| Crystal | Space group | System | Functional | Result |
|---|---|---|---|---|
| CdPbP2 | P-4m2 | - | mTASK | reflectance (589 nm) 31.09 %; 589 nm refractive index 2.905; k (589 nm) 1.270; 193 nm refractive index 1.966; k (193 nm) 1.998 |
| LuScC3N6 | Cm | - | DFT-HSE06 | reflectance (589 nm) 14.80 %; 589 nm refractive index 2.251; k (589 nm) 0.000; 193 nm refractive index 2.287; k (193 nm) 1.280 |
| Mg2AgO6Br | R3 | at the lattice parameters of Mg2AgO6I | EV93 | reflectance (589 nm) 25.75 %; 589 nm refractive index 2.537; k (589 nm) 1.075; 193 nm refractive index 1.002; k (193 nm) 1.608 |
| Ti3Nb3Ge2Si | P-62m | - | mBEEF | reflectance (589 nm) 62.71 %; 589 nm refractive index 3.122; k (589 nm) 4.062; 193 nm refractive index 1.860; k (193 nm) 2.382 |
| HfSn2 | Cmcm | +3% [001]/[010] shear strain | DFT-PBEsol | reflectance (589 nm) 58.70 %; 589 nm refractive index 4.052; k (589 nm) 3.704; 193 nm refractive index 0.888; k (193 nm) 2.821 |
| FePd2Pt5 | I4/mmm | at p = 1.5 GPa | DFT-r2SCAN | reflectance (589 nm) 72.89 %; 589 nm refractive index 2.611; k (589 nm) 5.049; 193 nm refractive index 1.207; k (193 nm) 1.563 |
| Ag2AuCu5 | Amm2 | at 5 GPa | DFT-PBEsol | reflectance (589 nm) 71.37 %; 589 nm refractive index 1.133; k (589 nm) 3.359; 193 nm refractive index 1.204; k (193 nm) 1.433 |
| AgCuCl6 | R-3 | at p = 1.5 GPa | DFT-r2SCAN | reflectance (589 nm) 52.90 %; 589 nm refractive index 1.406; k (589 nm) 2.480; 193 nm refractive index 1.791; k (193 nm) 0.142 |
| alpha-WB | - | uniaxial ε_[100] = +4.5%, ε⊥ = 0 | DFT-r2SCAN | reflectance (589 nm) 62.40 %; 589 nm refractive index 3.518; k (589 nm) 4.125; 193 nm refractive index 2.260; k (193 nm) 2.535 |
| SbTeSe3 | P2_1/m | at p = 6 GPa | OFR2 | reflectance (589 nm) 60.16 %; 589 nm refractive index 4.646; k (589 nm) 3.844; 193 nm refractive index 1.007; k (193 nm) 1.698 |
| Ba2CuFeO3S | P4/nmm | -1.2% biaxial strain in the (100) plane | DFT-r2SCAN | reflectance (589 nm) 20.42 %; 589 nm refractive index 2.641; k (589 nm) 0.130; 193 nm refractive index 2.015; k (193 nm) 0.945 |
| 2H-WTe2 | P6_3/mmc | uniaxially strained by +1.5% along [11-20] | HLE17 | reflectance (589 nm) 44.31 %; 589 nm refractive index 4.370; k (589 nm) 1.597; 193 nm refractive index 1.454; k (193 nm) 1.745 |
| CdMgSe2 | Pmmn | - | DFT-HSE06 | reflectance (589 nm) 25.21 %; 589 nm refractive index 2.989; 193 nm refractive index 2.356; k (193 nm) 1.518 |
| MgPd5Sn | P4/mmm | - | TASK | reflectance (589 nm) 57.13 %; 589 nm refractive index 2.839; k (589 nm) 3.429; 193 nm refractive index 1.112; k (193 nm) 1.604 |
| Ag3GeS4 | Pmn2_1 | - | DFT-r2SCAN | reflectance (589 nm) 12.99 %; 589 nm refractive index 2.109; k (589 nm) 0.169; 193 nm refractive index 2.265; k (193 nm) 1.358 |
| Zn3Lu4Ga | P4/mmm | - | DFT-r2SCAN | reflectance (589 nm) 57.06 %; 589 nm refractive index 3.121; k (589 nm) 3.477; 193 nm refractive index 1.313; k (193 nm) 1.468 |